{"formula": "AlN", "case": "(Zr_{Al} + B_{Al}) complex, charge 0, spin 1/2, about C1 symmetry, nucleus: Al with 4 N at 1.85 to 1.90 Å, 3.25 Å from the atom with the most spin", "xc": "DD-PBE0 on HSE06 geometries", "remark": "the isotropic part lacks core polarization", "a_iso(²⁷Al) [MHz]": 31.8, "²⁷Al anisotropic hyperfine constant b (A∥ = a + 2b) [MHz]": 1.83}